First-principles data

| Crystal | Case | Functional | Remark | Result |
|---|---|---|---|---|
| cyclo[CCHCHCHCH] adsorbed on Si-terminated PtSi(011) (axes b < a < c) precovered with 15.8 Si per nm² | 1.58 nm² of surface per periodic cell | rev-vdW-DF2 | this method missed its lab check on clean surfaces; the surface itself rearranges; the search may have missed a lower arrangement of the layer | formation energy ΔE_f with respect to gaseous CH4 and H2 5.21 eV; change in adsorption energy relative to the clean surface (positive = weaker binding) -0.13 eV |
| oxygen interstitial (O_i) in the vicinity of the SiO2–4H-SiC(11-20) interface | 3.5 Å into the amorphous SiO2 from interface 1, bonded to 1 O + 1 Si at charge +1, bonded to 2 Si at charge -2, Fermi level at the VBM of 4H-SiC, against O2 molecules | HISS | one site in one model; not converged with the cell's size; its depth differs with its charge; not checked against measurements | E^f (q = -2) 4.30 eV |